First-principles data

With DFT-PBEsol, we obtain for monoclinic Al2In2ScYN6 [Pm, monoclinic] a ΔE_mix vs. P3m1 ScInAlN3 and P3m1 YInAlN3 of 9.588 meV per atom.